Simulation summary

Co3Al2GeO8 (space group Imm2), Ni substituting for Co (6-fold site), 1 in 6; DFT-PBEsol; a-axis length 5.621 angstrom; lattice constant b 5.782 angstrom; length of lattice vector c 8.241 angstrom; mean dopant–neighbour distance over the 6 closest atoms 2.015 angstrom; atomic volume change ΔΩ/Ω_0 -0.101 %
Ag3Zn (space group P63/mmc); DFT-r2SCAN; a-axis length 5.710 angstrom; length of lattice vector c 4.669 angstrom
hafnium monocarbide (HfC) (space group P63mc); DFT-PBEsol; a-axis length 3.773 angstrom; length of lattice vector c 9.221 angstrom
K4PCl (space group R-3m); DFT-PBEsol; a-axis length 5.522 angstrom; length of lattice vector c 25.42 angstrom
RuLuB4 (space group Pbam); DFT-PBE; a-axis length 5.912 angstrom; lattice constant b 11.43 angstrom; length of lattice vector c 3.504 angstrom; mass density 8.958 g/cm³; ⟨d_NN⟩ 1.966 angstrom; separation of the closest pair of atoms 1.723 angstrom
ordered Sn0.25Ge0.75 (space group Pmn21), aluminum atom occupying a tin lattice site (Al(Sn)) (site 1 of 2), substitution level 1/8; DFT-r2SCAN; a-axis length 4.126 angstrom; lattice constant b 13.65 angstrom; length of lattice vector c 7.208 angstrom; mean dopant–neighbour distance over the 4 closest atoms 2.475 angstrom; atomic volume change ΔΩ/Ω_0 -1.538 %
MoHfC (space group P3m1), manganese atom occupying a hafnium lattice site (Mn(Hf)), substitution level 1/9; DFT-PBE; a-axis length 3.113 angstrom; length of lattice vector c 4.968 angstrom; mean dopant–neighbour distance over the 3 closest atoms 2.103 angstrom; atomic volume change ΔΩ/Ω_0 -2.080 %
ordered Hf0.5Zr0.5N (space group P-3m1); DFT (LDA); a-axis length 3.122 angstrom; length of lattice vector c 10.77 angstrom